Simulation summary

cubic yttrium oxide, iron on the yttrium site (Fe_Y), most favourable atomic arrangement for each defect charge; HSE06 hybrid DFT (remark: the supercell may bias an open shell's anisotropy; not checked against measurements); transition level above the valence band top at a hydrostatic volume change of -1.5% (+1/0) 0.964 eV; transition level above the valence band top at a hydrostatic volume change of +1.5% (+1/0) 0.893 eV; transition level above the valence band top at -2% biaxial strain in the (001) plane in the most favourable orientation (+1/0) 0.999 eV; transition level above the valence band top at +2% biaxial strain in the (001) plane in the most favourable orientation (+1/0) 0.925 eV; transition level above the valence band top at -1% strain under uniaxial stress along [110] in the most favourable orientation (+1/0) 0.977 eV; transition level above the valence band top at +1% strain under uniaxial stress along [110] in the most favourable orientation (+1/0) 0.934 eV
gaseous Si(GeH3)Cl3, name: trichloro(germyl)silane; G0W0@ωB97X-D3(BJ)//ωB97X-D3(BJ); binding energy of occupied level 7 (counted from the highest, with levels of like energy grouped) 14.8 eV; binding energy of occupied level 8 (counted from the highest, with levels of like energy grouped) 17.4 eV; binding energy of occupied level 9 (counted from the highest, with levels of like energy grouped) 19.3 eV
Ir(111) (clean), band of the umbrella of CH3 bonded to Si (3 modes per cell) at the reacting site after the step SiHMe3 → SiMe3* + H*, cell area 1.0 nm²; r2SCAN+rVV10 (remark: not checked against measurements; the product may have lower forms); infrared intensity (per cell, field normal to the surface) 4.0 km/mol
Pt_Si–H complex near the Si(001)/Si3N4 interface, d_int = 3.9 Å (in Si, from interface #1); HSE06 hybrid DFT (remark: one site in one model; not checked against measurements); binding energy (positive if bound) relative to a free H atom (charge +1 before and after) 2.27 eV; binding energy (positive if bound) relative to a free H atom (charge 0 before and after) 2.05 eV; binding energy (positive if bound) relative to a free H atom (charge -1 before and after) 2.43 eV; binding energy (positive if bound) relative to a free H atom (charge -2 before and after) 2.46 eV; binding energy (positive if bound) relative to a free H atom (Fermi level at the VBM of Si) 2.27 eV; binding energy (positive if bound) relative to a free H atom (Fermi level at mid-gap of Si) 2.08 eV
low-cristobalite SiO2(101) carrying 4.9 single (Q³) SiOH groups per 100 Å², reaction O-H* + Al2Me6 → O-Al2Me5* + CH4 (first ligand exchange), 1.63 nm² supercell; HSE06-D3(BJ)//r2SCAN+rVV10 (remark: not checked against measurements); adsorption energy before reaction (negative if bound) -0.75 eV; reaction energy (from the separated reactants to the separated products) -2.52 eV; reaction energy (from the separated reactants to the separated products, at the best site found) -2.73 eV; reaction energy (from the separated reactants to the adsorbed products, before desorption) -2.67 eV; desorption energy of the gaseous product 0.16 eV
amorphous oxide with a metal composition of In:Ga:Zn = 2:1:3, mean spectrum of 8 random O atoms, defect-free quenched configuration #1, spectral broadening 1 eV, measured ZnO peak used as the energy calibration standard; r2SCAN with half a core hole (remark: such values missed their lab check; a learned potential made the glass); onset of the O K-edge absorption (where the cross-section reaches 0.25 Mb) 531.85 eV; centroid of the O K-edge absorption (over 528 to 548 eV) 538.69 eV; peak energy of the O K-edge absorption (1st of 2 peaks) 534.8 eV; peak energy of the O K-edge absorption (2nd of 2 peaks) 538.9 eV
non-crystalline ZrO2, one triplet O2 molecule, at one cell's bottleneck, in a ring of 4 Zr and 4 O atoms, centred 1.69 Å from the nearest atom of the undisturbed glass, closest contact O to O 2.18 Å; r2SCAN+rVV10 (remark: not checked against measurements; a learned potential made the glass; bonds of the glass change; the search can miss sites where the gas takes an electron or reacts; for the intact gas, which may also react with the glass; the gas is partly an ion, which semilocal DFT favours; some of the gas's spin passes to the glass; a lower path may be missing); barrier to permeation (highest point of the easiest path through the glass, relative to the free gas) 3.99 eV; barrier to diffusion (highest point of the easiest path through the glass, relative to the lowest site) 3.22 eV; zero-point correction to the barrier to permeation 0.06 eV
a-InZnO (In:Zn = 1:1), In atom (bonded to 5 O; 3.59 Å from the defect) at interstitial H (charge -1; as a hydroxyl; nearest metals In at 2.6 Å, In at 2.7 Å, In at 3.2 Å, In at 3.2 Å and In at 3.4 Å); r2SCAN meta-GGA (remark: such values missed their lab check, which had only other elements; a learned potential made the glass; it may ionize in a larger cell; metals trap two of the electrons, and in HSE06 such forms are almost never as stable as charge +1); quadrupole coupling C_Q of ¹¹⁵In -289 MHz; field-gradient asymmetry η 0.44
beta-gallium oxide [C2/m, No. 12], mercury on the gallium site (Hg_Ga), charge +1, spin 1, on the Ga site with 6 O at a mean 2.00 Å, about Cs symmetry, nucleus: Hg with 6 O at 2.09 to 2.20 Å, part of the defect and with the most spin; PBEsol on HSE06 geometries (remark: the isotropic part lacks core polarization); isotropic ¹⁹⁹Hg hyperfine coupling a -653 MHz; axial ¹⁹⁹Hg hyperfine coupling b (A∥ = a + 2b) -16.3 MHz
GaN(10-10) (clean surface), In atom (bonded to 3 C, and to N of the surface) of intact adsorbed InMe3, adsorbed at a surface density of 1.01 × 10¹⁴ per cm²; r2SCAN ΔSCF on r2SCAN+rVV10 geometries (remark: its lab check passed, but had no case like this; its calibration, in a metal, may not carry over; at best metastable, as a reacted form is lower); core-level In 3d5/2 binding energy (from the vacuum level of the adsorbate-free surface, calibrated to one measured line) 448.66 eV
diamond (carbon), tin-vacancy complex (Sn_C–V_C), total spin moment of 1 μB in the +1 charge state and 2 μB in the 0 charge state; HSE06 hybrid DFT (remark: such barriers missed their lab check, and real ones can be far lower); Marcus capture barrier (hole capture at charge 0) 1.92 eV
Mo (molybdenum) [Im-3m, No. 229], foreign Au atom on the (110) crystal face, surface: vicinal (5 4 -1), unreconstructed, step direction: [1-11], terrace width: 11.5 Å, line density: 1 Au per 8.1 Å of step, site: step edge, substituting Mo; DFT (PBEsol) (remark: converged only to about 0.04 eV); change in the work function from the clean surface's 0.08 eV
splitting of surface-bound N2O into surface-bound N2 and O on the ruthenium (0001) surface already carrying 1.9 cyclopentadienyl ligands per square nanometer, surface cell area 1.59 nm²; optB88-vdW//rev-vdW-DF2 (remark: not checked against measurements); reaction energy (each species adsorbed separately) -2.75 eV
the gas-phase ligand exchange NbH3Cp2 + AlCl3 → NbH2Cp2Cl + AlHCl2; ωB97X-D3(BJ); activation entropy at 298 K and 1 bar (from separated reactants, singlet path) -172.7 J/(mol K); zero-point contribution to the activation enthalpy (from separated reactants, singlet path) 2.7 kJ/mol
β-Si3N4(0001) with 6.0 NH2 and 6.0 NH per nm², band of the wag of NH2 bonded to Hf and Si (the 3rd highest in wavenumber of 3 such; one mode per cell) at the reacting site after the step N-H* + HfCl4 → N-HfCl3* + HCl, 1.5 nm² cell; DFT (PBEsol) (remark: not checked against measurements; the product may have lower forms; less sure, as it couples to atoms that were held); infrared intensity (per cell, field normal to the surface) 15 km/mol
4H-silicon carbide, zinc on the silicon site (Zn_Si), polytype 4H, h site of the Si sublattice, defect charge -1, spin moment 1 μB; HSE06 hybrid DFT (remark: its small supercell probably lowers the symmetry; rough, as its electronic state depends on the k-points); distance from Zn to C (the 4th nearest C) 2.06 Å; stretching force constant between Zn and C (the 4th nearest C) 4.3 eV/Å²
monoclinic HfO2 [P21/c], C on O's site next to W on Hf's site, charge -2, spin 1, on the O site with 4 Hf at a mean 2.20 Å, about C1 symmetry, nucleus: W with 1 C at 2.04 Å and 6 O at 2.07 to 2.23 Å, part of the defect and with the most spin; PBEsol on HSE06 geometries; net spin on the atom (in its Voronoi cell) 1.194 electrons
undoped tetragonal Hf0.5Zr0.5O2 (P42/nmc) with charge-uncompensated vacancies on 3.12% of O sites, film constrained in plane to the (111) net of the polar phase, biaxially strained by +2%, own lowest-energy orientation, alloy modeled by one Hf16Zr16O62 SQS; r2SCAN+rVV10 (remark: this method missed its lab check; the tetragonal cell is distorted, and is tetragonal only on average); energy relative to the polar Pca21 film 23.3 meV per formula unit
the reaction Rh(PF3)* → Rh* + PF3* on Al/Rh-terminated RhAl(110) precovered with 7.9 P per nm², 1.01 nm² cell; r2SCAN+rVV10//rev-vdW-DF2 (remark: the same calculation in rev-vdW-DF2 missed its lab check on clean surfaces' barriers; the surface itself rearranges; the layer rearranges into a lower form than its reference; the layer has a lower arrangement that the search missed; counts from the reactant's rearranged layer; the top may be too high, as its layer is in a higher form than the reactant's; the search may have missed a lower arrangement of the layer; the barrier may be too low, as DFT didn't follow the whole path); activation barrier from the adsorbed reactant 1.08 eV
MoOCl4* → MoOCl3* + Cl* over Si-terminated Mo3Si(110) in the presence of 3.0 N(CH3)2 per nm², surface cell area 1.35 nm²; harmonic transition-state theory on RPBE//rev-vdW-DF2 (remark: the layer rearranges into a higher form than its reference, and a lower one may exist; may be too fast, as any rise to the separated fragments isn't counted); log10 of the forward rate constant in s⁻¹ (200 °C) 8.4; log10 of the forward rate constant in s⁻¹ (300 °C) 9.2; log10 of the forward rate constant in s⁻¹ (400 °C) 9.7; log10 of the reaction probability per collision from the gas (300 °C, if the layer doesn't block it) -2.8
a-GaZnO (Ga:Zn = 1:2), O atom (neighbours Ga at 1.89 Å (which has 4 O), Zn at 2.00 Å (4 O), Zn at 2.04 Å (3 O), Zn at 2.11 Å (5 O); 2.8 Å from the defect) at an O vacancy (charge +2; the missing O was bonded to 1 Ga and 3 Zn; nearest metals Zn at 2.1 Å, Zn at 2.3 Å, Zn at 2.5 Å, Ga at 3.1 Å and Zn at 3.3 Å); r2SCAN with a full core hole (remark: such values missed their lab check; a learned potential made the glass; includes a lasting rearrangement of the glass); shift of the onset of the O K-edge absorption (relative to the same atom without the defect) 0.10 eV; shift of the centroid of the O K-edge absorption (relative to the same atom without the defect) 0.34 eV
solid Cr(C6H6FN)(CO)3 (C6H6FN has SMILES Nc1ccc(F)cc1), molecular crystal, space group Pnma, 4 formula units per primitive cell; r2SCAN+rVV10//rev-vdW-DF2 (remark: the same calculation in rev-vdW-DF2 missed its lab check on differences between like compounds; melting and decomposition are ignored; a very soft mode may overstate the entropy and pressure); log10 of the vapor pressure in Pa (25 °C) -6.3; log10 of the vapor pressure in Pa (100 °C) -1.7; log10 of the vapor pressure in Pa (150 °C) 0.5; log10 of the vapor pressure in Pa (200 °C) 2.2; sublimation temperature at a vapor pressure of 1 Torr 472 K
N replacing O near the interface between an Al2O3 overlayer and GaN(0001), N-face (000-1) GaN/a-Al2O3 interface 2, site 4.6 Å into the Al2O3, bonded to 3 Al; HISS (remark: one site in one model; the same calculation in HSE06 missed its lab check); effective correlation energy U (charge 0) 0.78 eV
a single Zn adatom at an A step (with a square microfacet) of Ag(111); DFT (PBEsol) (remark: the same calculation in r2SCAN+rVV10 missed its lab check on metal adatoms); adsorption energy at the step's foot, from the free atom (negative if bound) -1.649 eV